DFT-PBEsol predicts that trigonal Al1 Ge1 H1 Sr1 (space group P3m1, trigonal) has a calculated bandgap of 0.50 eV.